Simulation summary

WC gives orthorhombic In₂Al₂GaAs₄Sb (Imm2, No. 44) (remark: doubtful: it includes the strain energy of another functional's geometry) an energy of mixing from In2Ga3As4Sb and In2Al3As4Sb in the Imm2 structure of -4.247 meV/atom.